DFT results

With DFT-r2SCAN, we obtain for SrCaS$_2$(110) surface [P4/mmm] a specific surface energy of 0.45 J/m^2.
Calculations on the (111) surface of Rb2LiSbCl6 [Fm-3m] with DFT-r2SCAN yield a specific surface energy of 0.15 J/m^2.
Calculations on chalcopyrite ZnSiP$_2$(100) surface [I$\bar{4}$2d] with DFT-r2SCAN yield a specific surface energy of 1.13 J/m^2.
Calculations on Fe$_5$B$_3$(105) surface [I4/mcm] with DFT-r2SCAN yield a specific surface energy of 2.79 J/m^2.